TASK run on an O vacancy with added H near the interface of amorphous SiO2 on amorphous InGaZnO4 (model 2), 1.8 Å into the amorphous SiO2 from interface 2 (remark: one site in one model; the passivant doesn't stay bonded at the defect; includes a wider rearrangement of the stack; its depth differs with its charge; the same calculation in HSE06 missed its lab check) finished: thermodynamic transition level ε(+3/+1) relative to the valence band maximum of amorphous InGaZnO4 = 0.90 eV
HISS run on defect complex of an oxygen vacancy and an added sulfur atom near the a-Al2O3/a-InGaZnO4 heterointerface, depth in a-Al2O3 = 1.2 Å, relative to interface 1 (remark: one site in one model; the same calculation in HSE06 missed its lab check) finished: thermodynamic transition level ε(+2/0) relative to the valence band maximum of amorphous InGaZnO4 = 1.63 eV